DFT results

Calculations on Y:HfO2 (polar Pca2_1, 12.5% cation substitution, dopants clustered on adjacent sites, compensating vacancies on 3.12% of O sites) (stress-free, Hf28Y4O62 cell) with r2SCAN+rVV10 yield a mass density ρ of 9.738 g/cm³ and an effective IR-active phonon frequency of 275 cm^-1. With r2SCAN meta-GGA, we obtain for WSi2 (C11b), (114)[1-10] symmetric tilt GB, Si on W site (substituting for W 2.5 Å from the boundary plane, one antisite atom per 0.82 nm²) (remark: not checked against measurements) an E_seg vs. substitutional solute in bulk WSi2 (E_seg < 0: segregation favored) of -1.93 eV. With HSE06 on r2SCAN geometries, we obtain for Si3Ge (P-4m2) with Al on 4.17% of the Si sites (1.5×10²¹ cm⁻³) (ordered alloy, periodic array of neutral dopants, site beside 2 Si and 2 Ge, at the undoped r2SCAN lattice, site symmetry mm2, no spin-orbit coupling) (remark: not checked against measurements; another form is close in energy, and other methods may prefer it) a hole Fermi energy measured down from the top of the valence band of 0.386 eV and a CBM position above EF of 1.171 eV. With RPBE + defect scattering theory, we obtain for Ir on Ni's site in NiAl in Pm-3m (remark: not checked against measurements) a dρ_0/dc (c → 0) of 3.28 μΩ cm per at.%. With r2SCAN meta-GGA, we obtain for a complex of a nitrogen-on-boron antisite defect and hydrogen at an interstitial site in hexagonal BN (at the measured lattice, charge +1, C3v symmetry, local vibrational mode: the only one, mainly a stretch of N-H) a harmonic frequency ω of 2906 cm^-1, a harmonic frequency with the defect's H replaced by D of 2147 cm^-1 and a harmonic frequency ω with nitrogen-15 substituted for the defect's nitrogen-14 atom of 2898 cm^-1. Calculations on RhCl adsorbed on the Al/Rh-terminated RhAl(110) surface with rev-vdW-DF2 (remark: this method missed its lab check) yield a formation energy w.r.t. Rh(s) + HCl(g) + H2(g) of -0.15 eV. With ωB97M-V//ωB97X-D3(BJ), we obtain for the SiH3O⁻ + GaCl2 fragmentation channel in DEA to gaseous GaCl2(OSiH3) (remark: not checked against measurements) a thermochemical reaction threshold ΔE(0 K) of 1.18 eV. With r2SCAN+rVV10, we obtain for Pca2₁ HfO2 with 9.38% Zn on cation sites, compensated by vacancies on 4.69% of O sites (stress-free, one quasi-random Hf29Zn3O61 cell, single domain, axis 1 the long one and 3 along the polarization as counted from fluorite) (remark: not checked against measurements) an elastic stiffness constant C44 of 71 GPa, an elastic stiffness constant C55 of 72 GPa and an elastic stiffness constant C66 of 97 GPa.